Computed values

* Zn4SeTe3 (Amm2): AM05 (remark: doubtful: it includes the strain energy of another functional's geometry) formation energy -0.5 eV/atom
* ordered In0.75Ga0.25Se0.5S0.5 (Cm, monoclinic): HSE06+D3(BJ) frequency of the lowest Γ-point optical mode (negative values denote imaginary frequencies) 49.86 cm^-1